Computed values

Formula & Case & Theory & Remark & Result \\
\hline
a free-standing (110) film of 2 cation layers cut from tetragonal (P42/nmc) ZrO2 & indexed on a 3.6 × 3.6 × 5.2 Å cell, in-plane lattice relaxed, with areas as cut, bare, held to its symmetry & HSE06 on r2SCAN+rVV10 geometries & not checked against measurements; the film left that phase as it relaxed, and what it became depends on the search & surface excess energy per unit area relative to the parent crystal, averaged over both sides 2.225 J/m2; energy above the bulk monoclinic (P21/c) polymorph 1932.2 meV per cation; unsigned vacuum potential jump ΔV_vac between opposite faces 0.00 eV \\
freestanding (111)-oriented film of R3-phase HfO2 (5 cation layers thick) & indexed using lattice constants 5.1 × 5.1 × 5.1 Å, uncoated, each face named for its polarity prior to relaxation & r2SCAN on r2SCAN+rVV10 geometries & not checked against measurements; the film left that phase as it relaxed, and what it became depends on the search & surface excess energy per unit area relative to the parent crystal, averaged over both sides 1.013 J/m2; energy above the bulk monoclinic (P21/c) polymorph 482.3 meV per cation; vacuum level of the positively polarized surface relative to the negatively polarized surface -2.27 eV \\
unsupported (111) nanosheet comprising 5 cationic layers of orthorhombic Pca21-Hf0.5Zr0.5O2 & [001] polar axis, Hf and Zr on alternating atomic planes, NH3 adsorbed on both surfaces at 3 per 45 Å² each & one-shot HSE06 on r2SCAN+rVV10 orbitals and geometries & not checked against measurements; includes the effect of the field from its faces' net charge & slab energy in excess of the bulk crystal and free NH3 at 0 K, divided by the total area of both surfaces 0.500 J/m2; energy measured from the monoclinic (P21/c) bulk and a reservoir of free NH3 at 0 K 207.9 meV per cation; average adsorption energy E_ads per NH3 molecule, referenced to the clean slab (negative if favourable) -0.751 eV \\